fcc calcium (Fm-3m), at a pressure of 4 GPa / DFT-LDA / electronic density of states near the Fermi level (within about 0.2 eV) 0.924 states/eV per atom / average v_F 2.584 10⁵ m/s
platinum silicide (PtSi) (F-43m) / revPBE / electronic density of states near the Fermi level (within about 0.2 eV) 0.406 states/eV per atom / average v_F 9.536 10⁵ m/s